| Crystal | Space group | Functional | Electron density-of-states effective mass [m_e] | Hole density-of-states effective mass [m_e] |
|---|---|---|---|---|
| ScAsSe2S | P63/m | r²SCAN+rVV10, without spin-orbit coupling, at 300 K | 1.89 | 0.84 |